Calculations on a sheet of HfS2 (+1.5% biaxial strain in its plane) with DFT-HSE06 yield a valence band maximum below the vacuum level of 7.02 eV. With DFT-r2SCAN, we obtain for a two-dimensional crystal of zirconium dibromide (at the lattice parameters of ZrI2) a valence band maximum below the vacuum level of 4.36 eV. Calculations on a sheet of PtTe2 (+1% biaxial strain in its plane) with DFT-PBEsol yield a valence band maximum below the vacuum level of 4.86 eV. With DFT-r2SCAN, we obtain for a two-dimensional crystal of ordered W0.5Mo0.5Se2 a valence band maximum below the vacuum level of 5.40 eV. Calculations on a two-dimensional crystal of PtPdS4 (isotropic in-plane strain of +1.5%) with DFT-PBE yield a valence band maximum below the vacuum level of 6.25 eV. With DFT (LDA), we obtain for a two-dimensional crystal of ordered Zr0.5Ti0.5SnSe4 (at the lattice parameters of ZrTiSn2S8) a valence band maximum below the vacuum level of 5.37 eV. Calculations on a two-dimensional crystal of V2MoO8 (uniaxial ε = +1% along the shortest lattice translation) with DFT-r2SCAN (remark: doubtful) yield a valence band maximum below the vacuum level of 8.72 eV. Calculations on a two-dimensional crystal of HgGeSe2 with DFT-HSE06 (remark: doubtful: the step to a band edge, which was taken from another method's bands, may not hold here) yield a valence band maximum below the vacuum level of 5.86 eV. Calculations on a two-dimensional crystal of BiInSb2Te6 with DFT (LDA) (remark: doubtful) yield a valence band maximum below the vacuum level of 5.16 eV. With optB88-vdW, we obtain for a two-dimensional crystal of GeBi2Te4 (remark: doubtful) a valence band maximum below the vacuum level of 5.44 eV. Calculations on a sheet of GeS (on the lattice of GeSe) with PBE0@PBE yield a valence band maximum below the vacuum level of 6.03 eV. Calculations on a two-dimensional crystal of germanium selenide (uniaxial ε = +1.5% along the shortest lattice translation) with DFT-PBEsol yield a valence band maximum below the vacuum level of 4.40 eV.